Simulation summary

At the GW (G0W0@r2SCAN) level, monoclinic BiInS (C2/m) shows a theoretical smallest direct band-gap energy Eg,dir of 1.12 eV, a quasiparticle renormalization factor Z at the VBM of 0.77, a Z(CBM) of 0.78, a theoretical band gap including spin-orbit coupling of 0.65 eV and a theoretical min. direct gap (incl. SOC) of 0.65 eV.
At the HSE06 level, tetragonal SrPdGe₂Si (I4mm) shows a theoretical band-gap energy of 0.00 eV.
At the r2SCAN+rVV10 level, cubic In₇Cl₉ (Pa3̄) shows an In 5s electron count per atom (filled states) of 1.7, an occupied In 5s band centre relative to the VBM of -2.49 eV, an In 5p electron count per atom (filled states) of 0.9, a Cl 3p electron count per atom (filled states) of 5.4 and an occupied Cl 3p band centre relative to the VBM of -3.15 eV.
According to r2SCAN, orthorhombic MoPdPt (Pmmm) has a plasma frequency of 5.50 eV, a Fermi velocity vF (rms) of 5.27 ×10⁵ m/s, a resistivity–mean free path product (ρλ) of 9.25 ×10⁻¹⁶ Ω m², a minimum unscreened plasma frequency of 3.91 eV, a ħω_p (max) of 7.10 eV and a product of resistivity and electron mean free path along the most favourable axis of 5.83 ×10⁻¹⁶ Ω m².